Simulation summary

[DFT (r2SCAN)] AgLi₂NaI₄ (#121), -4.5% [110] uniaxial strain, lateral dimensions fixed: wavenumber of the lowest-lying optical phonon at the Brillouin zone centre (negative if imaginary) = 29.62 cm^-1, mean electronic dielectric constant ε∞ = 3.279, directionally averaged long-wavelength refractive index = 1.811